At the LDA level, the Ta-Co-Ni-Al compound Ta2Co3Ni3Al4 [I4/mmm, No. 139] (remark: doubtful: it includes the strain energy of another functional's geometry) shows an excess enthalpy over a mechanical mixture of P4/mmm TaCo3Al2 and P4/mmm TaNi3Al2 of 8.771 meV per atom.